DFT results

The (010) surface of GaAl4P4As [Cm] (7.8 Å film) was studied in r2SCAN, where its surface energy equals 0.96 J/m².

Within HSE06, a (11-20)-oriented rhombohedral RbIrTe2 surface [R-3m, No. 166] (8.2 Å thick) (remark: doubtful: it includes the strain energy of another functional's geometry) is found to have a surface energy of 0.55 J/m².

a (101)-oriented tetragonal Zr2Nb2Pd surface [I4/mmm, No. 139] (9.8 Å thick) was studied in PBEsol, where its surface energy equals 2.34 J/m².

Within rVV10, a (110)-oriented tetragonal Mg2Rh surface [I4/mmm, No. 139] (4.5 Å thick) (remark: doubtful: it includes the strain energy of another functional's geometry) is found to have a surface energy of 1.35 J/m².